ωB97X-D3(BJ) predicts that the gas-phase addition of H₂O to rhodium mono(acetylacetonate) affording RhH(acac)(OH) (acac: acetylacetonate) (remark: a ground state's spin is unsure) has a Hirshfeld charge of Rh in the first reactant of 0.36 e.